{"compound": "non-crystalline silicon sodium oxide (Na/(Si+Na) = 0.16)", "method": "r²SCAN+rVV10", "remark": "a learned potential made the glass", "specific heat capacity in the harmonic approximation at 500 K [J/(g K)]": 0.986, "specific heat capacity in the harmonic approximation at 600 K [J/(g K)]": 1.05}
{"compound": "amorphous Zr73Si27", "method": "DFT-r2SCAN", "remark": "a learned potential made the glass", "specific heat capacity in the harmonic approximation at 100 K [J/(g K)]": 0.202, "specific heat capacity in the harmonic approximation at 150 K [J/(g K)]": 0.257, "specific heat capacity in the harmonic approximation at 200 K [J/(g K)]": 0.286, "specific heat capacity in the harmonic approximation at 250 K [J/(g K)]": 0.302, "specific heat capacity in the harmonic approximation at room temperature [J/(g K)]": 0.311, "specific heat capacity in the harmonic approximation at 400 K [J/(g K)]": 0.322}
{"compound": "a-Co–Nb–Ni–Si (50 at.% Co, 20 at.% Nb, 15 at.% Ni and 15 at.% Si)", "method": "DFT-r2SCAN", "remark": "a learned potential made the glass; some cells are partly ordered; this method failed its lab check", "κL(300 K) [W/m-K]": 0.81}
{"compound": "non-crystalline TaSiPbOx (Ta:Si:Pb = 69:21:10)", "method": "r²SCAN+rVV10", "remark": "a learned potential made the glass", "site-averaged O Born charge [e]": -2.31, "site-averaged Pb Born charge [e]": 3.18, "site-averaged Si Born charge [e]": 3.96, "site-averaged Ta Born charge [e]": 5.90}